DFT results

| Formula | System | Theory | Remark | Core-level W 4f7/2 binding-energy shift (relative to W bonded to 6 F in gaseous WF6) [eV] |
|---|---|---|---|---|
| hydroxylated (111) surface of bixbyite-type In2O3 with a bridging OH coverage of 3.4 nm⁻² | W atom (in F5W; bonded to 5 F, and to O of the surface) of the adsorbed product of the step O-H* + WF6 → O-WF5* + HF, coverage = 0.56/nm2 | HSE06 ΔSCF on r²SCAN+rVV10 geometries | not checked against measurements; the product may have lower forms; less sure, as electrons probably drifted into a level that the hole pulls down; less sure for a transition metal in a compound | -4.50 |